Computed values

ωB97X-D3(BJ) run on reaction of TaCl₅ with SiH₄ to form Ta(SiH₃)Cl₄ and HCl in the gas phase finished: distance between the newly bonded Ta and Si atoms in the first product = 2.60 Å, Mayer's bond order for the new tantalum-silicon bond in the first-listed product = 0.98, q_Hirshfeld(Ta) in product 1 = 0.51 e, r_H–Cl (new bond in product 2) = 1.28 Å, second-product Mayer bond order for the newly created H–Cl bond = 0.99